formula	space group	functional	second-order elastic constant C45 [GPa]	second-order elastic constant C46 [GPa]	second-order elastic constant C56 [GPa]
Li2Al2Si4O11(OH)2·H2O	P1, triclinic	r²SCAN	-1.6	-1.2	6.8